DFT results

MACE-MPA-0 (machine-learned potential) gives Ba$_2$LaSbO$_6$ (#225) (constrained to the Ba$_2$HoSbO$_6$ lattice) (remark: without LO-TO splitting) a highest phonon wavenumber at q = 0 (without LO–TO splitting) of 807 cm^-1.
PET-OMat-S (machine-learned potential) predicts that MgYScPt$_2$ (#119) has an elastic stiffness coefficient c$_{44}$ of 3.98 GPa and a polycrystalline Poisson's ratio ν (Hill average) of 0.433.
HSE06 predicts that TiCuGe (#129) (constrained to the ZrCuGe lattice) has a calculated energy band gap of 0.00 eV.
PBEsol gives NiAgAl$_2$ (#225) a mean atomic volume of 13.7 Å3/atom.
PBEsol predicts that HfCo2Cu (P4/mmm) has a net spin moment of 0.16 μB per atom.
AM05 gives CdZnIn$_4$O$_8$ (#160) (biaxially strained by +1.6% in the (0001) plane) a strain energy per atom of 5.617 meV/atom and a mean in-plane stress σ$_∥$ (positive = tensile) of 3.629 GPa.
PBEsol predicts that AlZn3 (R-3m) (-1.5% biaxial strain in the (0001) plane) (remark: doubtful) has an average band velocity magnitude at E$_F$ of 13.58 10⁵ m/s.
r2SCAN predicts that SrZnInAl2 (Imm2) (on the lattice of SrZnInGa2) has a density of states within about 0.2 eV of the Fermi energy of 0.241 states/eV per atom, an orientationally averaged unscreened plasma frequency of 4.706 eV and a directionally averaged resistivity–mean free path product of 21.16 10⁻¹⁶ Ω m².
LDA predicts that PbO (Fm-3m) has a calculated energy band gap of 0.00 eV. Measurements on PbO (phase not stated) find a band gap of 2.8 eV.
r2SCAN gives Ba$_2$AuP (#225) (biaxially strained by +1.5% in the (111) plane) a lattice constant a of 7.930 Å, a density ρ of 6.698 g/cm³, an average distance from each atom to its closest neighbor of 3.370 Å, a minimum first-shell distance around Ba of 3.367 Å, a longest Ba bond length in the first coordination shell of 3.456 Å and a perpendicular strain ε$_⊥$ along the (111) normal of -1.187 %.
SG4 predicts that BaAl2S4 (I422) has a static dielectric constant ε$_0$ of 8.8.
r2SCAN-L predicts that TiZrGe (#139) (remark: doubtful: it includes the strain energy of another functional's geometry) has an enthalpy of formation of -0.45 eV per atom.
GAM gives Fr$_2$AgBiCl$_6$ (#225) a hole eff. mass (directional harmonic avg.) of 0.511 mₑ.
LDA predicts that antiperovskite Sr$_3$SnO (#221) has a mean atomic volume of 25.4 Å3/atom.
SevenNet-0 (machine-learned potential) gives EuPd$_2$Pt$_2$Ag (#44) (remark: without LO-TO splitting) a highest phonon wavenumber at q = 0 (without LO–TO splitting) of 235 cm^-1.
PBEsol predicts that Cs$_2$PdTe$_2$ (#71) has a mean atomic volume of 37.1 Å3/atom.
RPA@r2SCAN predicts that LiYAuAl (#216) has an enthalpy of formation of -0.64 eV per atom.
r2SCAN predicts that AlLiO₈Se₂ (C2/m, No. 12) has a mean atomic volume of 11.6 Å3/atom.
optB88-vdW predicts that delafossite ScCuO$_2$ (#166) (biaxially strained by +1% in the (11$\bar{2}$0) plane) has a lowest zone-centre optic mode frequency (negative when imaginary) of 128.6 cm^-1.
HSE06 predicts that Ir$_2$CoNi (#119) (remark: doubtful: a missing or small moment may come from starting with too little spin, or none) has a density of states within about 0.2 eV of the Fermi energy of 0.688 states/eV per atom and an average band velocity magnitude at E$_F$ of 4.624 10⁵ m/s.
LDA gives AuAg (#227) a mean atomic volume of 16.5 Å3/atom.
LDA predicts that Cs$_4$Pt$_2$S$_2$TeSe (#8) (remark: doubtful: it includes the strain energy of another functional's geometry) has an enthalpy of formation of -0.96 eV per atom.
SG4 predicts that Ag$_2$SnF$_6$ (#162) (constrained to the Na$_2$SnF$_6$ lattice) (remark: without LO-TO splitting) has a highest phonon wavenumber at q = 0 (without LO–TO splitting) of 565 cm^-1.
HSE06 predicts that Ta2Ti3CN4 (P-6m2) has a net spin moment of 0.36 μB per atom.
HSE06 gives Sr2STe (R-3m) a calculated minimum direct energy gap of 3.116 eV.
PBEsol gives Mg$_2$Mn$_2$Ti (#139) (remark: doubtful) a bulk elastic modulus of 75 GPa.
r2SCAN gives NiAuCu$_2$ (#160) a mean atomic volume of 13.1 Å3/atom.
evGW@r2SCAN predicts that B-type Sc$_2$O$_3$ has a calculated energy band gap of 6.36 eV. Measurements on Sc2O3 (Ia-3) find a band gap of 5.9 eV (single crystal).
LDA gives NaCaAsO$_4$ (#82) (remark: doubtful) a hole eff. mass (directional harmonic avg.) of 6.589 mₑ.
PET-MAD-S 1.6 (machine-learned potential) predicts that Nb$_5$Ni (#65) (pressure: 5 GPa) (remark: without LO-TO splitting) has a highest phonon wavenumber at q = 0 (without LO–TO splitting) of 243 cm^-1.
PET-MAD-S 1.6 (machine-learned potential) gives YZrP2 (R-3m) a Voigt–Reuss–Hill shear modulus of 57.74 GPa, an isotropic Young's modulus in the Voigt–Reuss–Hill (VRH) scheme of 145.5 GPa, an elastic stiffness coefficient c$_{11}$ of 175.4 GPa, an elastic stiffness coefficient c$_{12}$ of 51.41 GPa, an elastic stiffness coefficient c$_{13}$ of 76.89 GPa and an elastic stiffness coefficient c$_{33}$ of 147.8 GPa.
TASK gives LaAuO2 (R-3m) (+0.5% biaxial strain in the (0001) plane) a calculated energy band gap of 3.69 eV.